Simulation summary

Calculations on ordered Hf₀.₆Zr₀.₄N (space group R3̄m, rhombohedral) with r2SCAN yield a N(E) within ~0.2 eV of EF of 0.320 states/eV per atom.

With PBE+D3(BJ), we obtain for Sn₃CuO₄ (space group P4mm, tetragonal) a N(E) within ~0.2 eV of EF of 0.214 states/eV per atom.

Calculations on TiNbN₂ (space group Pmm2, orthorhombic) with LDA yield a N(E) within ~0.2 eV of EF of 0.617 states/eV per atom and a mean Fermi velocity ⟨vF⟩ of 2.796 10⁵ m/s.

With PBEsol, we obtain for RuFeCTe (space group Pmn2₁, orthorhombic) (remark: not the ground state) a N(E) within ~0.2 eV of EF of 0.914 states/eV per atom, a spin polarization near the Fermi level of -36.08 % and a maximum local spin moment of 1.178 μ_B.

With r²SCAN+rVV10, we obtain for NiSe (space group P4₂/mmc, tetragonal) a N(E) within ~0.2 eV of EF of 0.541 states/eV per atom and a mean Fermi velocity ⟨vF⟩ of 1.630 10⁵ m/s.

Calculations on TaNbN (space group P31m, trigonal) with r2SCAN yield a N(E) within ~0.2 eV of EF of 0.340 states/eV per atom.

With LDA, we obtain for YCuAl (space group P6̄2m, hexagonal) a N(E) within ~0.2 eV of EF of 0.535 states/eV per atom.

Calculations on BaAl₄ (space group I4/mmm, tetragonal) (under biaxial strain of +4.5% in the (001) plane) with LDA yield a N(E) within ~0.2 eV of EF of 0.348 states/eV per atom, an E(ε) − E(0) of 22.55 meV per atom and an average in-plane stress (tensile positive) of 3.168 GPa.

With PBE, we obtain for LaPd₂Si₂ (space group I4/mmm, tetragonal) a N(E) within ~0.2 eV of EF of 0.518 states/eV per atom, a polarization-averaged intraband plasma energy of 5.020 eV, a ħω_p,ab of 4.348 eV, an intraband plasma energy for polarisation parallel to the c axis of 6.149 eV, a mean ρ0 × λ over crystal directions of 12.20 10⁻¹⁶ Ω m² and a product of resistivity and electron mean free path in the ab plane of 15.60 10⁻¹⁶ Ω m².

With optB86b-vdW, we obtain for Au₂CuSn (space group F4̄3m, cubic) (under 1.5 GPa pressure) a N(E) within ~0.2 eV of EF of 0.268 states/eV per atom and a mean Fermi velocity ⟨vF⟩ of 9.227 10⁵ m/s.

Calculations on 1T-PdTe₂ (under 4 GPa pressure) with PBE yield a N(E) within ~0.2 eV of EF of 0.477 states/eV per atom and a mean Fermi velocity ⟨vF⟩ of 6.863 10⁵ m/s.

With PBEsol, we obtain for RuNi₆Al (space group P4/mmm, tetragonal) (uniaxial strain ∥ [110]: +1.6%) a N(E) within ~0.2 eV of EF of 1.198 states/eV per atom, a spin polarization near the Fermi level of -14.26 % and a maximum local spin moment of 1.052 μ_B.

Calculations on AgTaP2 (space group R-3m) (at 2.5 GPa) with PBE yield a N(E) within ~0.2 eV of EF of 0.346 states/eV per atom and a mean Fermi velocity ⟨vF⟩ of 3.862 10⁵ m/s.

Calculations on FePtB2 (space group Amm2) (on the lattice of FeNiB2) with PBEsol yield a N(E) within ~0.2 eV of EF of 0.463 states/eV per atom, a mean Fermi velocity ⟨vF⟩ of 3.152 10⁵ m/s, a spin polarization near the Fermi level of -20.23 % and a maximum local spin moment of 0.651 μ_B.

Calculations on Hf2Ge2PI (space group P4mm) with optB86b-vdW (remark: doubtful) yield a N(E) within ~0.2 eV of EF of 0.212 states/eV per atom.

With SCAN, we obtain for ZrNb4C2N3 (space group R3m) a N(E) within ~0.2 eV of EF of 0.385 states/eV per atom.